Crystal & System & Theory & Remark & Minimum Ti-O distance from the solute [angstrom] & Minimum Ti-Rh distance from the solute [angstrom] & Minimum Ti-Al distance from the solute [angstrom] & net Bader charge of the Ti solute [e] & m$_{Hirshfeld}$ of the Ti solute [μB] & Site volume of the Ti solute from Voronoi tessellation [Å3] \\
\hline
Ti replacing Rh at the coincidence interface of RhAl(110) with O-terminated α-quartz SiO$_2$(0001) & preferred site, area per solute 1.25 nm², surface cell ratio 10:6, relative rotation 0°, residual SiO$_2$ strain 0.9% / -1.1% & DFT-r2SCAN & an idealized interface, with no sites tried inside the SiO2; the partner has distorted & 2.29 & 2.57 & 2.92 & 1.55 & 0.00 & 15.6 \\